Calculated properties

We ran PET-MAD on zinc tungsten oxide (ZnWO4) in P2/c, monoclinic (temperature: 1600) and found that its CTE anisotropy Δα (max − min over a, b and c) between 300 K and 1600 K, from MD using a universal MLIP is 9.0 ×10⁻⁶ K⁻¹.